Calculations on Y2Pt2Zn (Immm) with TPSS yield a calculated E_g of 0.0 eV.